Relaxed structures from a DFT study of these cases:
- C on O's site with added H near the interface of amorphous SiO2 on amorphous InGaZnO4
- C on O's site near the interface of amorphous SiO2 on amorphous InGaZnO4

They can include metastable forms and reference structures, such as a clean host or a free molecule. Learned potentials proposed many of the starting structures, and made any amorphous part.

A periodic cell (CGa20HIn20O149Si35Zn20, net moment 1 μB), relaxed in r2SCAN:
246
Lattice="11 0 0 0 11 0 0 0 26.3236" pbc="T T T"
Si 9.315 10.059 0.133
O 7.622 9.951 0.223
O 4.729 10.265 0.173
O 6.731 1.857 0.404
O 9.777 0.523 0.487
Zn 0.475 5.743 0.549
O 1.545 7.448 0.498
Zn 8.854 2.128 0.605
O 4.647 3.697 0.56
O 2.134 2.486 0.711
Ga 6.285 0.134 0.778
O 2.043 10.402 0.792
In 5.413 5.759 0.921
O 9.576 5.984 0.963
O 6.652 7.433 1.156
O 9.998 8.997 1.178
In 8.649 7.496 1.914
Ga 0.885 8.683 1.893
Zn 2.996 3.849 1.953
In 1.839 0.972 2.166
O 9.064 3.254 2.151
O 1.086 4.721 2.181
O 6.091 10.823 2.581
O 4.29 5.351 2.659
Zn 4.642 9.322 2.678
Ga 10.706 3.607 2.846
O 2.638 8.418 2.818
O 10.913 7.447 3.084
O 6.043 2.87 3.15
O 0.703 10.216 3.164
O 0.453 2.008 3.332
O 3.517 10.873 3.255
O 3.141 2.489 3.415
Zn 7.892 2.502 3.455
Zn 3.607 6.934 3.657
O 8.142 8.505 3.659
Ga 5.574 4.529 3.78
Zn 7.528 10.301 3.838
In 4.979 1.249 3.853
O 7.04 5.637 3.884
Zn 0.802 5.902 3.877
Ga 2.258 9.816 4.125
O 8.591 0.863 4.193
O 5.075 8.127 4.182
O 10.386 4.525 4.489
In 10.659 0.583 4.663
Zn 6.788 7.399 4.847
In 9.93 8.195 4.783
O 2.413 6.121 4.941
Ga 2.578 2.163 5.167
In 8.44 4.968 5.344
O 1.758 0.504 5.372
O 4.786 4.527 5.448
O 6.33 10.341 5.444
O 7.35 3.183 5.607
O 2.693 8.98 5.692
O 4.302 1.696 5.803
O 10.421 9.861 5.84
O 8.573 6.976 5.894
Zn 4.822 9.018 6.028
O 0.16 7 6.077
O 1.925 3.541 6.247
O 10.261 1.889 6.342
Zn 10.944 3.707 6.312
Ga 3.192 4.983 6.302
In 8.178 1.393 6.445
Ga 1.878 7.487 6.445
C 7.142 10.504 6.643
Ga 5.734 3.603 6.772
O 6.11 7.743 6.909
O 9.474 4.751 7.282
In 2.059 10.518 7.26
O 2.984 6.412 7.445
H 6.456 10.793 7.445
Ga 9.97 6.597 7.486
Ga 4.526 0.99 7.619
Ga 7.521 8.802 7.609
O 4.218 10.15 7.593
O 6.058 1.995 7.706
O 6.659 4.947 7.716
Zn 10.477 9.457 7.746
O 4.013 3.971 7.894
O 2.774 1.326 8.135
O 1.441 8.63 8.073
O 9.182 8.143 8.251
Zn 10.458 1.677 8.402
Zn 5.703 6.619 8.449
O 8.538 2.213 8.496
Ga 2.434 3.079 8.468
O 0.365 10.994 8.504
Ga 8.014 4.038 8.626
O 0.6 3.29 8.772
O 0.332 6.202 8.782
In 2.263 7.011 9.386
O 6.909 9.209 9.389
Ga 6.744 1.546 9.48
O 4.325 7.672 9.509
O 5.018 0.728 9.72
Ga 10.801 4.71 9.68
In 4.813 9.632 9.73
Zn 4.855 4.156 9.83
O 8.967 4.93 9.947
O 6.656 3.369 9.979
Zn 0.98 9.775 10.117
O 3.171 3.056 10.257
O 6.288 6.183 10.445
O 3.482 5.59 10.571
In 8.351 9.643 10.811
O 2.866 10.155 10.763
O 7.668 0.737 10.856
O 10.297 10.385 10.865
In 3.198 1.159 11.021
O 1.39 8.048 11.082
Ga 7.935 5.877 11.223
O 0.562 5.01 11.337
Ga 4.757 6.765 11.334
O 9.793 2.564 11.429
Zn 2.388 4.294 11.531
O 8.986 7.329 11.638
Ga 10.584 0.941 11.845
In 7.764 2.706 11.84
O 1.297 1.619 11.977
O 4.777 8.536 12.044
In 0.144 6.941 12.346
O 5.724 2.513 12.363
Zn 10.605 3.874 12.633
O 7.606 4.691 12.599
In 2.717 8.959 12.747
O 7.564 9.501 12.742
O 3.627 1.122 13.103
O 4.565 5.752 13.082
O 9.939 0.09 13.421
O 2.188 6.894 13.395
O 2.458 4.191 13.465
Zn 8.515 7.947 13.51
Ga 5.773 9.23 13.526
Zn 7.931 0.228 13.629
Si 5.136 1.558 13.568
O 10.236 5.532 13.647
O 5.959 0.154 13.695
O 10.404 8.422 13.689
O 1.376 10.184 13.764
In 5.96 4.259 13.904
Si 3.113 5.648 13.904
In 1.91 2.053 14.005
O 8.227 2.121 13.997
O 10.865 2.705 14.155
Si 10.84 9.912 14.15
O 6.694 7.813 14.4
O 4.095 9.23 14.518
O 5.129 2.568 14.802
Si 9.466 2.564 14.978
Si 9.761 5.476 15.194
O 8.671 6.673 15.439
O 9.085 4.046 15.528
O 6.351 5.358 15.532
O 3.421 5.661 15.492
Si 7.022 6.777 15.627
O 10.369 10.044 15.709
O 2.117 2.053 15.984
O 0.052 5.687 16.129
Si 4.056 9.707 16.087
O 9.706 1.559 16.218
O 5.385 10.598 16.3
O 2.745 10.545 16.494
O 7.901 10.755 16.516
Si 9.502 0.016 16.663
Si 3.601 5.128 17.018
O 6.647 7.457 17.042
Si 2.479 1.026 17.143
O 4.41 3.754 17.068
O 4.197 8.47 17.105
Si 6.515 0.188 17.27
O 6.327 1.792 17.4
O 2.103 4.96 17.638
Si 0.585 5.513 17.632
Si 4.978 2.538 17.938
Si 5.254 7.52 17.874
O 3.801 1.43 18.01
O 4.466 6.122 17.968
O 1.281 0.954 18.226
O 9.95 10.76 18.185
O 0.558 6.998 18.29
O 10.598 4.539 18.478
O 6.445 10.554 18.762
Si 10.936 0.713 19.054
O 10.075 2.064 19.291
O 5.722 8.084 19.329
O 5.373 3.1 19.414
O 2.592 8.096 19.622
Si 1.14 7.382 19.733
Si 10.35 3.575 19.752
Si 5.851 9.604 19.919
O 3.137 4.042 20.407
O 4.325 9.959 20.355
O 0.298 0.037 20.468
O 0.151 8.404 20.504
O 1.317 6.029 20.59
O 0.672 3.506 20.67
Si 4.714 3.857 20.66
O 9.123 4.119 20.686
O 5.293 5.36 20.875
Si 3.323 8.812 20.887
Si 1.784 4.574 21.083
Si 0.602 9.725 21.343
O 6.708 9.734 21.275
O 2.168 9.559 21.739
O 4.052 7.645 21.763
O 4.948 3.003 22.015
Si 5.027 6.396 22.087
Si 8.823 3.946 22.267
O 7.53 3.02 22.509
O 6.485 6.959 22.453
O 1.942 4.683 22.68
O 10.811 9.828 22.727
O 6.056 0.815 22.839
Si 6.734 10.346 22.794
O 8.907 8.026 22.863
Si 6.099 2.412 22.976
O 10.154 3.379 22.985
O 8.547 5.386 23.026
O 8.313 10.591 23.11
Si 7.867 6.862 23.24
O 4.39 5.537 23.337
Si 9.424 9.47 23.425
Si 2.935 5.029 23.891
O 6.066 9.378 23.883
O 5.779 2.847 24.506
Si 10.581 3.38 24.554
O 2.369 6.318 24.709
O 0.757 2.293 24.78
O 2.978 3.664 24.782
O 7.598 6.895 24.848
O 9.681 9.425 25.01
O 3.021 0.889 25.148
O 10.924 4.868 25.148
O 2.861 9.057 25.088
O 9.149 3.107 25.31
Si 2.256 2.334 25.418
In 8.718 5.21 25.622
Si 2.759 7.54 25.706
In 6.2 8.416 25.657
Si 3.147 10.441 25.926
Si 5.952 3.169 26.081
O 4.31 7.239 26.19
O 6.884 4.507 26.298

A periodic cell (CGa20HIn20O149Si35Zn20, net moment 1 μB), relaxed in r2SCAN:
246
Lattice="11 0 0 0 11 0 0 0 26.3236" pbc="T T T"
Si 9.322 10.094 0.101
O 4.751 10.309 0.063
O 7.631 9.986 0.163
O 9.773 0.566 0.433
O 6.732 1.911 0.399
O 1.547 7.49 0.511
Zn 8.846 2.162 0.605
O 4.649 3.763 0.567
Zn 0.457 5.799 0.581
Ga 6.288 0.174 0.721
O 2.161 2.53 0.722
O 2.082 10.447 0.794
In 5.416 5.812 0.932
O 9.554 6.049 0.995
O 6.663 7.479 1.153
O 10.006 9.055 1.172
In 8.65 7.59 1.929
Ga 0.905 8.739 1.899
Zn 3.007 3.892 1.974
In 1.88 1.024 2.179
O 9.048 3.262 2.17
O 1.07 4.763 2.2
O 6.079 10.822 2.482
O 4.305 5.41 2.675
Zn 4.652 9.41 2.706
O 2.664 8.468 2.829
Ga 10.685 3.651 2.861
O 10.924 7.505 3.099
O 0.719 10.276 3.14
O 6.005 2.872 3.176
O 0.451 2.053 3.323
O 3.499 10.944 3.269
O 3.144 2.55 3.437
Zn 7.861 2.518 3.46
Zn 3.634 6.998 3.7
O 8.165 8.594 3.688
Ga 5.568 4.541 3.793
O 7.032 5.662 3.9
Zn 0.797 5.947 3.9
Zn 7.392 10.336 3.92
In 5.01 1.229 3.985
Ga 2.252 9.866 4.133
O 8.565 0.878 4.242
O 5.109 8.197 4.191
O 10.342 4.587 4.486
In 10.656 0.623 4.641
Zn 6.81 7.442 4.835
In 9.956 8.213 4.822
O 2.415 6.167 4.945
Ga 2.55 2.235 5.167
O 6.018 10.827 5.213
O 1.77 0.57 5.378
In 8.397 5.018 5.402
O 4.785 4.615 5.458
O 7.314 3.212 5.581
O 2.676 9.04 5.694
O 10.595 9.87 5.801
O 4.256 1.932 5.915
O 8.567 7.038 5.895
Zn 4.966 9.291 5.94
O 0.227 7.023 6.113
O 1.864 3.606 6.229
O 10.226 1.92 6.303
Zn 10.897 3.733 6.292
Ga 3.159 4.986 6.273
In 8.09 1.414 6.39
Ga 1.948 7.544 6.502
Ga 5.628 3.519 6.745
O 6.119 7.845 6.866
In 1.95 10.496 7.247
O 9.477 4.809 7.283
C 7.906 10.436 7.291
O 3.181 6.45 7.411
Ga 4.494 0.969 7.631
O 6.109 1.88 7.633
Ga 10.106 6.612 7.551
Zn 9.863 9.882 7.617
O 4.236 10.146 7.576
H 6.894 10.679 7.623
O 6.56 4.923 7.679
O 3.983 3.96 7.914
Ga 7.533 8.541 7.851
Zn 5.281 6.543 8.081
O 2.731 1.276 8.194
O 1.607 8.601 8.167
Zn 10.424 1.7 8.359
O 8.534 2.28 8.439
O 9.281 8.051 8.355
O 0.244 10.954 8.44
Ga 2.447 3.049 8.53
Ga 7.952 4.072 8.624
O 0.61 3.235 8.811
O 0.474 6.075 8.757
Ga 6.791 1.492 9.411
In 2.299 6.98 9.427
O 4.368 7.6 9.51
O 6.867 8.961 9.571
O 5.038 0.687 9.684
Ga 10.794 4.655 9.693
In 4.793 9.584 9.708
Zn 4.919 4.19 9.925
O 8.963 4.935 9.927
O 6.671 3.293 9.953
Zn 0.915 9.639 9.975
O 3.217 3.034 10.294
O 3.431 5.581 10.616
O 6.218 5.931 10.567
O 2.851 10.097 10.719
O 7.684 0.657 10.784
In 8.359 9.576 10.872
O 10.309 10.302 10.863
In 3.183 1.101 10.983
O 1.362 8.004 11.096
Ga 7.911 5.797 11.265
O 9.78 2.49 11.415
O 0.53 4.955 11.355
Ga 4.767 6.721 11.352
Zn 2.364 4.25 11.552
O 8.947 7.262 11.682
Ga 10.591 0.869 11.824
In 7.753 2.594 11.828
O 1.292 1.575 11.95
O 4.758 8.491 12.048
O 5.722 2.466 12.345
In 0.141 6.892 12.37
Zn 10.534 3.828 12.627
O 7.679 4.571 12.633
In 2.694 8.926 12.721
O 7.573 9.463 12.806
O 3.613 1.082 13.07
O 4.563 5.698 13.107
O 9.933 0.042 13.411
O 2.188 6.855 13.395
Si 5.118 1.514 13.547
O 2.445 4.154 13.482
Ga 5.755 9.184 13.529
Zn 8.507 7.887 13.551
O 5.941 0.112 13.677
Zn 7.923 0.164 13.742
O 10.239 5.489 13.663
O 10.401 8.379 13.704
O 1.371 10.148 13.763
In 5.977 4.206 13.895
Si 3.108 5.61 13.916
In 1.901 2.018 13.981
O 8.217 2.061 14.023
O 10.852 2.665 14.141
Si 10.836 9.873 14.149
O 6.654 7.753 14.409
O 4.077 9.199 14.513
O 5.111 2.525 14.781
Si 9.464 2.526 14.98
Si 9.753 5.437 15.203
O 8.651 6.631 15.429
O 9.083 4.006 15.538
O 6.346 5.294 15.539
O 3.398 5.646 15.508
Si 6.999 6.721 15.632
O 10.365 10.015 15.711
O 2.114 2.011 15.96
O 0.036 5.666 16.142
Si 4.049 9.677 16.079
O 9.725 1.535 16.227
O 5.375 10.579 16.282
O 2.737 10.507 16.502
O 7.894 10.753 16.471
Si 9.501 10.994 16.66
Si 3.584 5.109 17.029
Si 2.468 0.996 17.13
O 4.391 3.732 17.066
O 6.646 7.398 17.054
O 4.21 8.446 17.101
Si 6.507 0.175 17.244
O 6.311 1.775 17.392
Si 0.575 5.502 17.642
O 2.089 4.938 17.655
Si 4.96 2.516 17.935
Si 5.253 7.492 17.882
O 3.785 1.405 18.004
O 4.45 6.1 17.983
O 1.258 0.935 18.203
O 9.921 10.75 18.191
O 0.556 6.995 18.282
O 10.582 4.542 18.497
O 6.461 10.528 18.73
Si 10.919 0.707 19.045
O 10.071 2.064 19.293
O 5.727 8.072 19.33
O 5.353 3.079 19.413
O 2.592 8.104 19.602
Si 1.144 7.383 19.721
Si 10.34 3.574 19.767
Si 5.859 9.6 19.901
O 4.333 9.962 20.33
O 3.125 4.02 20.426
O 0.292 0.037 20.458
O 0.157 8.403 20.496
O 1.33 6.031 20.576
O 0.658 3.513 20.69
Si 4.706 3.847 20.66
O 9.113 4.115 20.701
O 5.278 5.354 20.863
Si 3.326 8.82 20.865
Si 1.777 4.577 21.092
Si 0.607 9.727 21.329
O 6.716 9.768 21.255
O 4.05 7.652 21.742
O 2.176 9.571 21.718
O 4.956 3.005 22.018
Si 5.024 6.402 22.067
Si 8.821 3.965 22.285
O 6.486 6.965 22.418
O 7.537 3.029 22.535
O 1.934 4.717 22.688
O 10.821 9.83 22.715
Si 6.742 10.36 22.782
O 6.065 0.828 22.872
O 8.905 8.038 22.851
Si 6.102 2.427 22.993
O 10.158 3.423 23.009
O 8.538 5.408 23.032
O 8.322 10.602 23.103
Si 7.855 6.884 23.228
O 4.389 5.562 23.331
Si 9.432 9.479 23.413
O 6.076 9.362 23.842
Si 2.935 5.063 23.892
O 5.769 2.889 24.515
Si 10.573 3.443 24.58
O 2.377 6.35 24.722
O 0.745 2.357 24.819
O 2.98 3.701 24.785
O 7.577 6.93 24.836
O 9.707 9.431 24.995
O 2.998 0.931 25.127
O 2.84 9.089 25.076
O 10.911 4.935 25.172
O 9.14 3.177 25.333
Si 2.254 2.378 25.427
In 8.711 5.277 25.64
In 6.191 8.462 25.648
Si 2.756 7.579 25.711
Si 3.151 10.481 25.896
Si 5.95 3.223 26.085
O 4.308 7.289 26.202
O 6.88 4.562 26.307

A periodic cell (CGa20HIn20O149Si35Zn20, charge +3), relaxed in r2SCAN:
246
Lattice="11 0 0 0 11 0 0 0 26.3236" pbc="T T T"
Si 9.307 10.082 0.125
O 7.603 9.941 0.218
O 6.677 1.877 0.367
O 4.552 10.264 0.405
Zn 0.479 5.684 0.45
O 1.572 7.366 0.532
O 9.708 0.537 0.571
Zn 8.813 2.158 0.596
O 4.63 3.765 0.56
Ga 6.24 0.145 0.665
O 2.122 2.586 0.663
In 5.436 5.779 0.891
O 9.594 5.999 0.888
O 1.864 10.405 0.892
O 6.703 7.415 1.158
O 10.017 9.018 1.179
Ga 0.819 8.582 1.822
Zn 3.037 3.945 1.905
In 8.685 7.471 1.919
In 1.919 1.137 2.104
O 9.062 3.346 2.108
O 1.124 4.762 2.159
Zn 4.521 9.511 2.46
O 6.057 10.973 2.482
O 4.32 5.474 2.665
Ga 10.705 3.692 2.785
O 2.439 8.52 2.859
O 10.81 7.368 3.015
O 0.411 2.025 3.179
O 6.026 3.014 3.168
O 3.384 10.967 3.248
O 3.131 2.587 3.397
Zn 7.883 2.686 3.43
Zn 3.582 7.072 3.588
O 8.191 8.664 3.626
Zn 7.546 10.466 3.629
In 4.966 1.339 3.792
Ga 5.627 4.69 3.78
Zn 0.877 5.956 3.812
O 0.314 9.956 3.798
O 7.104 5.822 3.871
O 5.035 8.323 3.971
O 8.555 1.023 4.192
Ga 2.147 9.905 4.174
O 10.398 4.659 4.43
In 10.66 0.786 4.656
Zn 6.769 7.613 4.664
In 10.046 8.363 4.702
O 2.431 6.258 4.944
O 6.038 10.738 5.065
Ga 2.619 2.259 5.184
O 1.75 0.629 5.405
In 8.502 5.233 5.369
O 7.442 3.429 5.523
O 4.879 4.745 5.463
O 2.739 9.121 5.718
O 4.37 1.934 5.776
Zn 4.818 9.207 5.802
H 6.325 0.13 5.896
O 8.654 7.251 5.971
O 9.555 10.146 5.956
O 0.251 7.316 6.106
O 10.307 2.135 6.216
O 1.975 3.696 6.172
Zn 0.03 3.923 6.228
Ga 3.241 5.08 6.261
In 8.235 1.646 6.374
Ga 2.013 7.609 6.492
C 8.501 10.369 6.61
Ga 5.804 3.693 6.705
O 6.149 7.954 6.694
O 9.593 4.94 7.251
O 3.238 6.542 7.413
O 4.373 10.303 7.409
In 2.152 10.631 7.374
O 6.319 1.991 7.452
Ga 10.158 6.751 7.525
Ga 7.736 8.671 7.496
Ga 4.671 1.139 7.561
O 6.679 5.049 7.719
O 4.133 4.043 7.914
Zn 5.355 6.69 8.015
O 0.294 0.115 8.122
O 2.931 1.459 8.107
Zn 10.623 1.842 8.243
O 1.608 8.699 8.152
O 8.694 2.36 8.416
O 9.342 8.147 8.429
Ga 2.592 3.165 8.602
Ga 8.068 4.162 8.628
O 0.751 3.39 8.791
O 0.51 6.279 8.804
Zn 10.765 9.423 8.773
O 7.023 9.222 9.187
O 5.393 0.768 9.445
Ga 7.119 1.521 9.359
In 4.964 9.661 9.405
In 2.348 7.229 9.502
O 4.489 7.687 9.498
Ga 10.884 4.788 9.678
Zn 5.081 4.306 9.83
O 6.815 3.299 9.938
O 9.036 5.02 9.932
O 3.398 3.119 10.338
O 3.199 10.377 10.339
O 3.354 5.737 10.605
O 6.177 5.918 10.607
O 10.361 10.115 10.62
O 8.047 0.643 10.743
In 8.355 9.38 10.786
In 3.862 1.214 10.971
Zn 1.413 10.158 11.047
Ga 7.896 5.75 11.277
O 9.798 2.591 11.408
O 0.597 4.995 11.354
Ga 4.726 6.73 11.406
O 1.554 8.186 11.373
Ga 10.3 0.822 11.562
Zn 2.474 4.316 11.569
O 8.908 7.251 11.646
O 1.167 1 11.78
In 7.741 2.587 11.889
O 5.704 1.909 12.101
O 4.629 8.367 12.287
In 0.161 6.858 12.37
O 7.536 4.543 12.639
Zn 10.721 3.789 12.676
O 7.444 9.374 12.665
O 3.615 0.916 13.082
O 4.453 5.559 13.116
O 9.848 10.885 13.192
In 2.709 8.604 13.267
O 2.345 3.983 13.454
Zn 8.476 7.866 13.533
Zn 7.878 0.052 13.643
Si 5.136 1.348 13.553
O 10.187 5.448 13.62
O 2.052 6.644 13.584
O 10.377 8.308 13.672
Ga 5.726 9.087 13.66
In 1.729 1.472 13.874
O 8.207 1.947 13.941
O 1.312 10.104 13.858
O 5.924 10.963 13.921
In 5.964 4.321 14.037
Si 3.022 5.378 13.988
O 10.848 2.479 14.09
Si 10.725 9.826 14.099
O 6.758 7.766 14.525
O 5.254 2.526 14.605
O 4.084 9.043 14.774
Si 9.441 2.429 14.923
Si 9.777 5.363 15.192
O 9.069 3.926 15.421
O 3.438 5.479 15.536
O 8.72 6.574 15.514
O 10.182 9.984 15.611
O 6.373 5.338 15.675
O 2.257 1.753 15.783
Si 7.092 6.736 15.776
O 0.094 5.508 16.097
O 9.632 1.467 16.193
Si 4.015 9.552 16.345
O 5.299 10.495 16.481
O 7.823 10.66 16.584
O 2.657 10.328 16.702
Si 9.415 10.938 16.675
O 4.396 3.598 17.035
Si 2.443 0.909 17.122
Si 3.622 4.994 17.083
O 6.7 7.408 17.181
O 4.203 8.309 17.324
Si 6.472 0.079 17.4
O 6.28 1.681 17.495
Si 0.586 5.41 17.633
O 2.118 4.887 17.691
O 3.724 1.336 18.038
Si 4.918 2.425 17.995
O 4.553 5.94 18.025
Si 5.307 7.364 18.032
O 1.166 1.059 18.092
O 9.956 10.68 18.157
O 0.506 6.91 18.251
O 10.588 4.431 18.451
O 6.452 10.43 18.881
Si 10.909 0.688 19.009
O 9.997 1.99 19.312
O 5.277 3.045 19.447
O 5.756 7.939 19.485
O 2.514 7.971 19.646
Si 10.32 3.502 19.749
Si 1.028 7.322 19.717
Si 5.812 9.489 20.023
O 4.259 9.836 20.347
O 0.387 0.006 20.379
O 3.091 4.14 20.411
O 0.058 8.393 20.447
O 1.116 5.979 20.605
O 0.646 3.431 20.669
Si 4.65 3.854 20.675
O 9.091 4.089 20.657
O 5.328 5.315 20.905
Si 3.241 8.71 20.896
Si 1.699 4.561 21.085
Si 0.551 9.696 21.292
O 6.604 9.674 21.411
O 3.985 7.565 21.79
O 2.09 9.453 21.754
O 4.836 2.99 22.031
Si 5.012 6.359 22.096
Si 8.77 3.926 22.227
O 7.446 3.047 22.482
O 6.442 6.985 22.497
O 10.71 9.896 22.642
O 1.888 4.69 22.683
O 5.985 0.837 22.873
O 8.882 8.042 22.875
Si 6.635 10.363 22.885
Si 6.023 2.434 22.963
O 10.088 3.33 22.954
O 8.534 5.379 22.994
Si 7.861 6.852 23.206
O 8.212 10.582 23.221
O 4.385 5.496 23.35
Si 9.383 9.499 23.42
Si 2.922 4.993 23.864
O 5.914 9.487 24.035
O 5.723 2.895 24.496
Si 10.541 3.334 24.507
O 2.971 3.607 24.725
O 0.714 2.248 24.759
O 2.384 6.261 24.751
O 7.612 6.873 24.828
O 9.712 9.469 25.008
O 10.909 4.821 25.096
O 2.943 0.843 25.232
O 2.765 9.043 25.175
O 9.116 3.087 25.289
Si 2.213 2.325 25.377
In 8.718 5.189 25.568
In 6.276 8.347 25.636
Si 2.767 7.497 25.718
Si 3.01 10.412 26.022
Si 5.92 3.205 26.054
O 4.328 7.267 26.206
O 6.886 4.512 26.301

A periodic cell (CGa20HIn20O149Si35Zn20, charge +2, net moment 1 μB), relaxed in r2SCAN:
246
Lattice="11 0 0 0 11 0 0 0 26.3236" pbc="T T T"
Si 9.354 10.048 0.148
O 7.684 10.016 0.241
O 4.699 10.224 0.246
O 6.71 1.829 0.378
Zn 0.473 5.686 0.502
O 1.587 7.367 0.513
O 9.899 0.52 0.622
Zn 8.75 2.125 0.601
O 4.594 3.632 0.583
O 1.956 2.388 0.67
O 1.941 10.285 0.749
Ga 6.265 0.112 0.78
In 5.415 5.739 0.894
O 9.565 5.933 0.931
O 6.663 7.44 1.145
O 10.029 8.964 1.156
In 0.839 0.811 1.593
Zn 2.903 3.685 1.918
In 8.667 7.454 1.89
Ga 0.953 8.591 1.896
O 9.049 3.19 2.157
O 1.071 4.696 2.163
O 4.336 5.425 2.633
O 6.174 10.888 2.602
Ga 10.673 3.63 2.844
O 2.655 8.474 2.824
Zn 4.719 9.388 2.755
O 6.113 2.95 3.095
O 10.928 7.41 3.069
O 0.637 10.207 3.137
O 0.419 1.991 3.239
O 3.644 10.896 3.298
Zn 7.918 2.528 3.554
O 3.269 2.78 3.575
Zn 3.623 6.976 3.608
O 8.195 8.512 3.621
In 4.909 1.422 3.697
Ga 5.577 4.582 3.75
Zn 7.619 10.32 3.784
O 7.094 5.652 3.882
Zn 0.833 5.873 3.869
Ga 2.28 9.972 4.047
O 5.115 8.14 4.212
O 8.632 0.861 4.269
O 10.356 4.538 4.475
In 10.727 0.613 4.697
Zn 6.839 7.416 4.805
In 9.976 8.201 4.766
O 2.446 6.147 4.911
Ga 2.655 2.208 5.197
O 1.81 0.559 5.369
O 4.88 4.603 5.443
In 8.398 4.987 5.417
O 6.523 10.173 5.528
O 7.408 3.132 5.573
O 2.677 9.046 5.624
O 4.412 1.735 5.822
O 10.415 9.875 5.838
O 8.592 7.018 5.91
O 0.214 7.007 6.048
Zn 4.78 8.958 6.034
O 1.934 3.583 6.227
Ga 3.237 4.988 6.25
O 10.334 1.9 6.349
Zn 10.983 3.73 6.262
Ga 1.947 7.512 6.387
In 8.257 1.383 6.476
Ga 5.716 3.516 6.745
C 7.181 10.458 6.658
O 6.112 7.708 6.937
In 2.121 10.534 7.25
O 9.54 4.744 7.26
O 3.143 6.478 7.381
Ga 10.063 6.575 7.467
H 6.472 10.482 7.502
O 6.711 4.874 7.643
O 4.259 10.13 7.567
Ga 4.592 0.966 7.654
O 6.19 1.891 7.674
Zn 10.523 9.465 7.737
O 4.058 4.008 7.796
Ga 7.532 8.535 7.777
O 1.486 8.619 8.019
O 2.849 1.361 8.184
Zn 5.37 6.365 8.229
O 9.27 8.107 8.262
Zn 10.595 1.711 8.408
O 8.654 2.177 8.47
Ga 2.583 3.148 8.533
O 0.44 10.989 8.488
Ga 8.046 3.997 8.624
O 0.412 6.162 8.735
O 0.733 3.294 8.861
In 2.267 7.06 9.364
Ga 6.854 1.445 9.462
O 4.401 7.611 9.482
O 6.972 9.149 9.452
O 5.09 0.674 9.68
Ga 10.82 4.712 9.676
In 4.858 9.576 9.776
O 8.976 4.994 9.885
O 6.843 3.242 9.977
Zn 0.991 9.807 10.143
O 3.346 3.118 10.323
Zn 5.136 3.96 10.527
O 6.124 5.817 10.578
O 3.255 5.73 10.674
O 2.906 10.145 10.723
O 10.296 10.402 10.823
O 7.701 0.647 10.872
In 8.388 9.574 10.946
In 3.184 1.156 10.964
O 1.367 8.089 11.079
Ga 7.889 5.805 11.229
Ga 4.686 6.734 11.331
O 9.786 2.569 11.399
O 0.491 5.022 11.357
Zn 2.313 4.296 11.531
O 8.847 7.328 11.631
Ga 10.577 0.95 11.823
O 1.295 1.634 11.9
In 7.784 2.58 11.902
O 4.8 8.526 12.007
O 5.656 2.572 12.22
In 0.191 6.941 12.373
Zn 10.497 3.912 12.636
O 7.67 4.603 12.62
In 2.725 8.958 12.752
O 7.595 9.495 12.88
O 3.596 1.167 13.045
O 4.559 5.7 13.08
O 9.924 0.102 13.388
O 2.203 6.9 13.402
Si 5.109 1.599 13.468
O 2.412 4.194 13.462
Ga 5.775 9.225 13.525
O 5.933 0.198 13.568
Zn 8.505 7.872 13.565
O 10.391 8.438 13.63
O 10.206 5.579 13.654
O 1.365 10.201 13.71
Zn 7.91 0.187 13.846
Si 3.106 5.628 13.907
In 1.88 2.071 13.968
O 8.204 2.102 14.041
In 6.023 4.311 13.959
O 10.835 2.713 14.115
Si 10.831 9.925 14.109
O 6.624 7.749 14.395
O 4.096 9.24 14.485
O 5.179 2.595 14.708
Si 9.466 2.575 14.988
Si 9.756 5.499 15.211
O 8.659 6.703 15.439
O 9.082 4.062 15.52
O 3.427 5.65 15.486
O 6.38 5.344 15.619
Si 7.005 6.789 15.665
O 10.362 10.046 15.67
O 2.132 2.058 15.937
O 0.051 5.703 16.131
Si 4.056 9.709 16.067
O 9.735 1.567 16.213
O 5.403 10.587 16.243
O 7.902 10.785 16.437
O 2.745 10.551 16.452
Si 9.513 0.019 16.642
O 4.413 3.741 17.044
Si 3.598 5.114 17.015
Si 2.47 1.03 17.105
O 6.641 7.494 17.061
O 4.191 8.477 17.088
Si 6.513 0.179 17.242
O 6.313 1.778 17.387
O 2.099 4.939 17.625
Si 0.588 5.511 17.635
Si 4.967 2.529 17.932
Si 5.234 7.525 17.881
O 3.787 1.421 17.986
O 4.459 6.119 17.957
O 1.252 0.96 18.163
O 9.931 10.755 18.166
O 0.578 6.991 18.293
O 10.585 4.542 18.467
O 6.454 10.518 18.722
Si 10.927 0.716 19.025
O 10.059 2.062 19.269
O 5.696 8.075 19.34
O 5.355 3.094 19.407
O 2.608 8.078 19.637
Si 10.329 3.573 19.737
Si 1.147 7.379 19.74
Si 5.849 9.6 19.91
O 0.32 0.046 20.432
O 3.118 4.059 20.378
O 4.329 9.964 20.357
O 0.157 8.414 20.491
Si 4.69 3.859 20.646
O 1.298 6.034 20.616
O 0.647 3.505 20.661
O 9.095 4.115 20.67
O 5.289 5.353 20.883
Si 3.332 8.812 20.895
Si 1.764 4.566 21.071
Si 0.614 9.739 21.316
O 6.708 9.728 21.272
O 2.173 9.564 21.736
O 4.06 7.65 21.788
O 4.894 2.997 22.005
Si 5.022 6.387 22.095
Si 8.789 3.945 22.245
O 7.473 3.061 22.516
O 6.482 6.95 22.483
O 1.934 4.63 22.674
O 10.808 9.859 22.694
O 6.038 0.817 22.816
Si 6.727 10.356 22.782
O 8.909 8.047 22.918
Si 6.052 2.413 22.958
O 10.103 3.336 22.962
O 8.565 5.387 23.04
O 8.304 10.615 23.105
Si 7.875 6.864 23.249
O 4.379 5.514 23.342
Si 9.434 9.514 23.408
Si 2.928 4.981 23.876
O 6.074 9.409 23.911
O 5.716 2.817 24.501
Si 10.552 3.309 24.516
O 0.725 2.206 24.711
O 2.352 6.255 24.718
O 2.947 3.614 24.785
O 7.607 6.878 24.864
O 9.744 9.557 24.997
O 10.896 4.786 25.137
O 2.889 9.003 25.095
O 3 0.832 25.178
O 9.131 3.022 25.301
Si 2.215 2.279 25.378
In 8.698 5.153 25.583
In 6.203 8.385 25.634
Si 2.778 7.479 25.691
Si 3.128 10.383 25.949
Si 5.891 3.136 26.068
O 4.341 7.189 26.14
O 6.842 4.469 26.279
